CHGNet 0.3.0 (machine-learned potential) gives La4PSbAs2 (Cmmm, #65) a volume of 29.8 Å3/atom.
MACE-MPA-0 (machine-learned potential) predicts that RuPtPdSi3 (P4mm, #99) (remark: doubtful: it relaxed to a cell whose proportions differ from the given one's by over 8%) has an E_f of -0.37 eV/atom.
PBEsol predicts that Y2TiPd6 (P6/mmm, #191) (remark: doubtful) has a N(E) within ~0.2 eV of EF of 0.842 states/eV per atom and a largest atomic spin magnetic moment of 0.652 μ_B.
r2SCAN predicts that Ag4SnSiS2Te4 (Cm, #8) (+3.6% uniaxial strain along [010]) has a volume of 28.7 Å3/atom.
r2SCAN gives La2CoGa8 (P4/mmm, #123) a unit cell dimension a of 4.341 Å, a c of 11.49 Å, a crystal density of 6.861 g/cc, an average nearest-neighbor distance ⟨dNN⟩ of 2.812 Å, a shortest La–neighbor distance in the first coordination shell of 3.070 Å and a longest La–neighbour distance in the first coordination sphere of 3.463 Å.
PBEsol gives Nb3Si2 (P4/mbm, #127) (at 10 GPa) (remark: doubtful: the average over energy may be far from the value at the Fermi level itself, and can even change the other way) a N(E) within ~0.2 eV of EF of 0.686 states/eV per atom.
r2SCAN predicts that TiMnSe8 (P422, #89) has an E_f of -0.33 eV/atom.
SevenNet-l3i5 (machine-learned potential) predicts that Mn2CoPd3 (Cmmm, #65) has an E_f of -0.13 eV/atom.
r2SCAN predicts that AuNiS2 (P2/c, #13) has a crystal density of 7.835 g/cc, an average nearest-neighbor distance ⟨dNN⟩ of 2.286 Å, a unit cell dimension a of 6.817 Å, a unit-cell edge length b of 3.405 Å, a c of 5.880 Å and a conventional unit cell angle β of 96.80 degrees.
MACE-MPA-0 (machine-learned potential) gives LaHfSbO6 (P312) a volume of 14.7 Å3/atom.
r2SCAN gives HfTi5Ga4 (P4/m, #83) (on the lattice of HfTi5Si4) a calculated band-gap energy of 0.00 eV.
LDA gives CdSn3O4 (I4mm, #107) a conduction-band effective mass of 0.69 m0.
PET-OMat-S (machine-learned potential) gives Ag5Cu4Ge2Sb (P3m1) (remark: without LO-TO splitting) a maximum zone-center phonon frequency (no LO-TO splitting) of 207 cm^-1.
rVV10 gives C38H40Cl6N6O2S2 (P-1, #2) (at 0.5 GPa) (remark: doubtful) a conduction-band effective mass of 1.05 m0.
PBEsol gives Sr3TiGeO7 (I4mm) a conduction-band effective mass of 0.59 m0.
PBEsol predicts that LaYO3 (R-3, #148) (-0.75% biaxial strain in the (11-20) plane) (remark: doubtful) has a directionally averaged hole effective mass (harmonic mean) of 1.427 m0.